Simulation summary

At the hybrid DFT (HSE06) level, AgSe₃I (No. 53) shows a theoretical minimum vertical gap between the valence and conduction bands of 2.23 eV. At the r2SCAN+D4 level, Sc₂HfO₄I₂ (No. 164) shows a formation energy per atom of -3.08 eV atom⁻¹. At the DFT (PBE) level, La₂Ir(100) surface (No. 140) shows a surface formation energy of 0.51 J/m². At the BEEF-vdW level, the hydrogen interstitial in Li₁₁Ir₇Pt₄Ga₂₂ (No. 12) shows a single-atom hydrogen binding energy in the host of -0.80 eV, an effective volume of one added hydrogen atom of 6.1 Å³ and a net spin moment change of the simulation cell after inserting one hydrogen atom of 0.00 μB. According to DFT (r2SCAN), YRuIn (Pnma) has a net magnetization of 0.00 μ_B/atom. At the r2SCAN level, 10^19 cm⁻³ Na-doped SnS from growth at 680 °C and anion share 1 shows a log₁₀ of the hole density in cm⁻³ of 20.38, a compensating charge density (log10 of the value in cm⁻³) of 14.96, a base-10 logarithm of the equilibrium solubility in cm⁻³ of 20.71 and a supersaturation (μ − μ_sat) of -0.457 eV. According to HSE06+D3, CdGa₂Se₂S₂ (No. 5) has a formation energy per atom of -0.78 eV atom⁻¹. According to DFT (r2SCAN), beta-DyAl₃ has a volume per atom of 19.0 A^3/atom.